monoclinic KLu2TaO6 in C2/m; r²SCAN; relative permittivity ε_r (electronic contribution, averaged over directions): 3.791; zero-frequency electronic refractive index (directional average): 1.947
rhombohedral RbIBr2 in R-3m; r²SCAN; relative permittivity ε_r (electronic contribution, averaged over directions): 3.546; zero-frequency electronic refractive index (directional average): 1.883; birefringence Δn (n_e − n_o): 0.618
zinc-blende CdS in F-43m, +0.8% uniaxial strain along [111]; r²SCAN; relative permittivity ε_r (electronic contribution, averaged over directions): 5.500; zero-frequency electronic refractive index (directional average): 2.345; vs measured: unstrained CdS (hawleyite, F-43m): refractive index 2.5 (at 589 nm); unstrained CdS (zincblende, F-43m): electronic permittivity 5.27
BaPb3Se4 in Cmmm; r²SCAN (remark: doubtful); relative permittivity ε_r (electronic contribution, averaged over directions): 11.54; zero-frequency electronic refractive index (directional average): 3.397
monoclinic Cu2SiS3, +3% biaxial strain in the (001) plane, other dimensions held; PBEsol (remark: doubtful); relative permittivity ε_r (electronic contribution, averaged over directions): 9.388; zero-frequency electronic refractive index (directional average): 3.064
tetragonal K2SrSnTe4 in I-42m; PBEsol (remark: doubtful); relative permittivity ε_r (electronic contribution, averaged over directions): 7.389; zero-frequency electronic refractive index (directional average): 2.718
monoclinic Sc2SiGeO7 in Cm, -0.75% biaxial strain in the (001) plane; r²SCAN+D3(BJ)-ATM; relative permittivity ε_r (electronic contribution, averaged over directions): 3.450; zero-frequency electronic refractive index (directional average): 1.857
triclinic BaAu2SiTe3Se in P1; r²SCAN+D3(BJ)-ATM (remark: doubtful); relative permittivity ε_r (electronic contribution, averaged over directions): 7.629; zero-frequency electronic refractive index (directional average): 2.762
CaCu2SiS4 in I-42m; HLE16; relative permittivity ε_r (electronic contribution, averaged over directions): 4.807; zero-frequency electronic refractive index (directional average): 2.192; birefringence Δn (n_e − n_o): -0.080
tetragonal Mg2CuGaSe4 in I-42m; PBEsol (remark: doubtful); relative permittivity ε_r (electronic contribution, averaged over directions): 7.349; κ_l,avg (300 K): 6.069 W/(m·K); phonon thermal conductivity perpendicular to the c-axis at 300 K: 6.392 W/(m·K); lattice thermal conductivity κ_L along c at 300 K: 5.424 W/(m·K); average κ_L at 300 K (isotopically pure): 6.199 W/(m·K); zero-frequency electronic refractive index (directional average): 2.711
cubic Ba2MgSeO6 in Fm-3m; PBEsol (remark: doubtful); relative permittivity ε_r (electronic contribution, averaged over directions): 4.583; zero-frequency electronic refractive index (directional average): 2.141
SrPdH6 in R-3m, -1.5% uniaxial strain along [0001]; LDA; relative permittivity ε_r (electronic contribution, averaged over directions): 5.675; zero-frequency electronic refractive index (directional average): 2.382; birefringence Δn (n_e − n_o): 0.097